Within rev-vdW-DF2, Co(CO) adsorbed on the CO-precovered (6.6 nm⁻²), Al/Co-terminated CoAl(110) surface (0.91 nm² surface supercell) is found to have a shortest bond from adsorbate Co to surface Co of 2.30 Å, a shortest bond from adsorbate Co to surface Al of 2.46 Å, a Co-C bond length within the adsorbate of 1.79 Å and a C-O bond length within the adsorbate of 1.15 Å.